Compound, Symmetry, System, Functional, Remark, Result
wurtzite AlN, P63mc, "Sc on Al's site next to a vacancy of N, charge 0, spin 1/2, about Cs symmetry, nucleus: N with 4 Al at 1.88 to 1.90 Å, 4.23 Å from the atom with the most spin, mean of 2 alike", hybrid DFT (HSE06), -, ¹⁴N isotropic hyperfine coupling constant 3.32 MHz; axial part b of the ¹⁴N hyperfine interaction (A∥ = a_iso + 2b) 0.51 MHz; ¹⁴N quadrupole coupling constant e²qQ/h 0.26 MHz; asymmetry parameter η 0.67; atomic spin population (Voronoi partitioning) 0.010 electrons; PAW-sphere s spin population of the atom 0.001 electrons
gallium mononitride, -, "Al substitutional on Ga adjacent to a Ca substitutional on Ga, charge 0, spin 1/2, about C1 symmetry, nucleus: N with 4 Ga at 1.92 to 1.96 Å, 2.89 Å from the atom with the most spin", r2SCAN on HSE06 geometries, in a test radical the isotropic part was over 25% off the all-electron value, ¹⁴N isotropic hyperfine coupling constant 4.88 MHz; axial part b of the ¹⁴N hyperfine interaction (A∥ = a_iso + 2b) 3.84 MHz
zinc blende boron nitride, -, "Mg substitutional on B adjacent to a B-site vacancy, charge -1, spin 1/2, about C1 symmetry, nucleus: N with 4 B at 1.56 to 1.58 Å, 2.43 Å from the atom with the most spin", DD-PBE0 on HSE06 geometries, the ground state is unsure, ¹⁴N isotropic hyperfine coupling constant 7.35 MHz; axial part b of the ¹⁴N hyperfine interaction (A∥ = a_iso + 2b) 2.69 MHz; ¹⁴N quadrupole coupling constant e²qQ/h 0.20 MHz; atomic spin population (Voronoi partitioning) 0.042 electrons